Cd2Hg2STe3 in P1, No. 1, neutral Hg vacancy defect (VHg) (next to 2 S and 2 Te), 32-atom cell | LDA | calculated energy gap between occupied and unoccupied states 0.000 eV
NaBaGaF6 in P312, neutral H interstitial, 27-atom cell, from the pure elements | r2SCAN | defect formation energy 2.31 eV
TiTa2Te4 in C2/m, No. 12 | optPBE-vdW | density of states N(E) averaged over approximately E_F ± 0.2 eV 0.567 states/eV per atom | spin polarisation of the electronic states near the Fermi level 9.42 % | largest atomic spin magnetic moment 0.806 Bohr magnetons
(110) ZnGaBi surface in F-43m, No. 216, 9.3 Å film | rev-vdW-DF2 | calculated band-gap energy 0.19 eV
Ru4IrCo5 in P3m1, Cu substituting for Co (site 1 of 5), 20% Cu | HSE06 (remark: doubtful: the cell isn't fully relaxed) | density of states N(E) averaged over approximately E_F ± 0.4 eV 0.462 states/eV per atom | spin polarisation of the electronic states near the Fermi level 0.68 % | total magnetic moment per cell 7.997 Bohr magnetons | largest atomic spin magnetic moment 2.258 Bohr magnetons
(110) La3Pd surface in Cmcm, No. 63, 3.7 Å film | HSE06 | density of states N(E) averaged over approximately E_F ± 0.4 eV 1.455 states/eV per atom
(11-20) SrLaCu2As2 surface in P-3m1, No. 164, 4.2 Å film | SG4 (remark: doubtful: it includes the strain energy of another functional's geometry) | surface formation energy 1.14 J/m2
(100) BaSiTe3 surface in P-1, No. 2, 11.3 Å film | PBEsol | ionization potential 4.48 eV
(111) Fe2Rh6B surface in Fm-3m, No. 225, 8.9 Å film | PBEsol | surface formation energy 2.29 J/m2
EuTiO3Cl, (100) film, about 9 Å thick, with Se for the outermost O | PBEsol | calculated band-gap energy 0.00 eV
(10-10) CsK2At3 surface in P-3m1, No. 164, 9.0 Å film | r²SCAN+rVV10 | ionization potential 4.63 eV
ZrTi2SnSe8 in C2/m, No. 12 | r²SCAN+D3(BJ) | density of states N(E) averaged over approximately E_F ± 0.4 eV 0.206 states/eV per atom
Nb3Au2, (110) film, about 10 Å thick, with Ti for the outermost Nb | PBEsol | density of states N(E) averaged over approximately E_F ± 0.2 eV 1.044 states/eV per atom | spin polarisation of the electronic states near the Fermi level 1.80 % | largest atomic spin magnetic moment 0.551 Bohr magnetons
MgLa12In3 in P4/mmm, No. 123 | optB88-vdW (remark: doubtful: it includes the strain energy of another functional's geometry) | ΔE_f -0.24 eV per atom
A15 Mo3Si, Pd-on-Si substitution (PdSi), 25% Pd | r2SCAN | density of states N(E) averaged over approximately E_F ± 0.4 eV 0.511 states/eV per atom
AsP3 in R3, No. 146, Si-on-As substitution (SiAs), 1 in 18 | TM (remark: doubtful: it includes the strain energy of another functional's geometry) | energy of substitution 0.67 eV
AuAsTe in C2/m, No. 12 | PET-OMAD-S (machine-learned potential) | ΔE_f 0.03 eV per atom
Cs2PbGeSb2 in Cm, No. 8 | AM05 (remark: doubtful: it includes the strain energy of another functional's geometry) | alloy formation enthalpy from the P63mc parent compounds CsGeSb and CsPbSb 13.48 meV per atom
Fe7GaN2 in Fm-3m, No. 225 | PBEsol+DMFT | highest long-lived on-site d-electron moment in the paramagnetic (PM) phase 2.555 Bohr magnetons | largest instantaneous d-shell magnetic moment 2.788 Bohr magnetons
Zr3TaSe8, P substituting for Se (site 4 of 4) in a sheet, 4.17% P | r2SCAN | density of states N(E) averaged over approximately E_F ± 0.4 eV 0.295 states/eV per atom
Si2CN4 in Aea2, No. 41, Rh-on-Si substitution (RhSi), 25% Rh | r²SCAN+SOC | total magnetic moment per cell 0.995 Bohr magnetons | largest atomic spin magnetic moment 0.484 Bohr magnetons | largest absolute orbital contribution to an atom's magnetic moment 0.008 Bohr magnetons
(001) Ti4Nb2Mo surface in P-1, No. 2, 12.1 Å film | r2SCAN | mean nearest-neighbour distance 2.636 Å | height difference between the highest and lowest nuclei in the film 10.79 Å | shortest interatomic contact 2.557 Å
CaSnO3 in R-3, No. 148, Bi-on-Sn substitution (BiSn), 1 in 8 | HSE06 | calculated energy gap between occupied and unoccupied states 1.123 eV | total magnetic moment per cell 1 Bohr magnetons | largest atomic spin magnetic moment 0.166 Bohr magnetons
SrNiO3 in P63mc, No. 186 | SOGGA | hole effective mass m_h* harmonically averaged over directions 3.829 m0
SrSn2Se3 in P-3m1, (10-10) surface, 3.7 Å film | GW (G0W0 from r²SCAN) | calculated band-gap energy 2.13 eV
SrPtCu4 in P-6m2, No. 187, Pd-on-Cu substitution (PdCu) (6-fold site), 1 in 24 | PBEsol | density of states N(E) averaged over approximately E_F ± 0.4 eV 0.297 states/eV per atom
PdAu2Cu2Zn2 in C2/m | r²SCAN+SOC | density of states N(E) averaged over approximately E_F ± 0.4 eV 0.294 states/eV per atom
Pb2SSe in P4/mmm, No. 123, neutral Se vacancy defect (VSe), 32-atom cell, from the pure elements | LDA | defect formation energy 2.04 eV
langasite-type Ca3Al3Si2NbO14, Ga-on-Al substitution (GaAl), 1 in 6 | PBEsol | energy of substitution 2.85 eV
Fe2Pd8Ag in C2/m, No. 12 | r2SCAN | B_0 168 GPa
Fr2Se in Fm-3m | r2SCAN | ΔE_f -1.20 eV per atom
Sr4GeTeI2 in P2/m, No. 10, Sb-on-Ge substitution (SbGe), 1 in 4 | PBEsol | energy of substitution -1.17 eV